Calculated properties

- ZrN(100) slab, initially bare, with I surface coverage of 7.2 atoms per square nanometre, in-plane supercell area: 0.84 nm2: r²SCAN+rVV10 (remark: from a provisional projection) average Zr-N back-bond ICOHP before surface modification (bonds that stay intact, surface Zr that receives 1 added I) -3.69 eV, mean ICOHP of the intact Zr–N back bonds after modification, for surface Zr bonded to 1 added I -3.41 eV